Simulation summary

Formula, System, Method, Remark, Adsorption energy of the reactant before it reacts (negative values mean binding) [eV], "Reaction energy from separated reactants to separated products, best site found [eV]"
"hydroxylated wurtzite ZnO(0001), with 5.6 bridging OH per nm²", "reaction OH* + MeOH → OMe* + H2O (surface group's replacement), 1.08 nm² cell", ωB97M-V//r2SCAN+rVV10, not checked against measurements; the polar slab has an unscreened field, -0.94, -0.08